SrIr₃Ga₂ in P6/mmm, no. 191
functional: r²SCAN
remark: metallic, and in good metals electrons carry most of the heat
B/G: 2.00
longitudinal elastic wave velocity (vl): 4.69 km s⁻¹
transverse wave speed cT: 2.57 km s⁻¹
average sound velocity: 2.87 km s⁻¹
Debye temperature TD: 327 K
theoretical minimum κL: 0.80 W m-1 K-1

CaZnTi2O6 in C2/c
functional: r²SCAN
B/G: 2.31
longitudinal elastic wave velocity (vl): 6.20 km s⁻¹
transverse wave speed cT: 3.25 km s⁻¹
average sound velocity: 3.64 km s⁻¹
Debye temperature TD: 453 K
theoretical minimum κL: 1.2 W m-1 K-1

C₂₂H₂₂MnN₈O₆S₂ in P1̄, no. 2
functional: r²SCAN+rVV10
B/G: 2.17
longitudinal elastic wave velocity (vl): 3.67 km s⁻¹
transverse wave speed cT: 1.96 km s⁻¹
average sound velocity: 2.19 km s⁻¹
Debye temperature TD: 299 K
theoretical minimum κL: 0.89 W m-1 K-1

ZrRhIr2 in P4/mmm
functional: r²SCAN
remark: metallic, and in good metals electrons carry most of the heat
B/G: 1.78
longitudinal elastic wave velocity (vl): 5.49 km s⁻¹
transverse wave speed cT: 3.11 km s⁻¹
average sound velocity: 3.46 km s⁻¹
Debye temperature TD: 415 K
theoretical minimum κL: 1.1 W m-1 K-1

AgScSnS₃ in Cmcm, no. 63
functional: r²SCAN
B/G: 1.95
longitudinal elastic wave velocity (vl): 4.13 km s⁻¹
transverse wave speed cT: 2.28 km s⁻¹
average sound velocity: 2.54 km s⁻¹
Debye temperature TD: 268 K
theoretical minimum κL: 0.61 W m-1 K-1

NiAuZn in P2₁/m, no. 11
functional: r²SCAN
remark: metallic, and in good metals electrons carry most of the heat
B/G: 5.00
longitudinal elastic wave velocity (vl): 3.84 km s⁻¹
transverse wave speed cT: 1.53 km s⁻¹
average sound velocity: 1.73 km s⁻¹
Debye temperature TD: 215 K
theoretical minimum κL: 0.67 W m-1 K-1

Sc₃Au₄Al₂ in C2/m, no. 12
functional: r²SCAN
remark: metallic, and in good metals electrons carry most of the heat
B/G: 2.48
longitudinal elastic wave velocity (vl): 4.13 km s⁻¹
transverse wave speed cT: 2.12 km s⁻¹
average sound velocity: 2.37 km s⁻¹
Debye temperature TD: 267 K
theoretical minimum κL: 0.66 W m-1 K-1

Mg₂Rh₃Sn₂ in R3m, no. 160
functional: r²SCAN
remark: metallic, and in good metals electrons carry most of the heat
B/G: 2.21
longitudinal elastic wave velocity (vl): 5.06 km s⁻¹
transverse wave speed cT: 2.69 km s⁻¹
average sound velocity: 3.00 km s⁻¹
Debye temperature TD: 345 K
theoretical minimum κL: 0.87 W m-1 K-1

Hf3Zr2In in Cmmm
functional: r²SCAN
remark: metallic, and in good metals electrons carry most of the heat
B/G: 2.27
longitudinal elastic wave velocity (vl): 3.96 km s⁻¹
transverse wave speed cT: 2.09 km s⁻¹
average sound velocity: 2.33 km s⁻¹
Debye temperature TD: 247 K
theoretical minimum κL: 0.57 W m-1 K-1

cubic antiperovskite Sr3GeO in Pm-3m
functional: r²SCAN+rVV10
B/G: 1.23
longitudinal elastic wave velocity (vl): 4.90 km s⁻¹
transverse wave speed cT: 3.06 km s⁻¹
average sound velocity: 3.37 km s⁻¹
Debye temperature TD: 342 K
theoretical minimum κL: 0.71 W m-1 K-1

TbCrB₄ in Pbam, no. 55
functional: r²SCAN
remark: metallic, and in good metals electrons carry most of the heat
B/G: 0.97
longitudinal elastic wave velocity (vl): 8.28 km s⁻¹
transverse wave speed cT: 5.45 km s⁻¹
average sound velocity: 5.97 km s⁻¹
Debye temperature TD: 828 K
theoretical minimum κL: 2.3 W m-1 K-1

AgCrZrS₄ in Imma, no. 74
functional: r²SCAN
B/G: 3.02
longitudinal elastic wave velocity (vl): 5.12 km s⁻¹
transverse wave speed cT: 2.45 km s⁻¹
average sound velocity: 2.76 km s⁻¹
Debye temperature TD: 300 K
theoretical minimum κL: 0.74 W m-1 K-1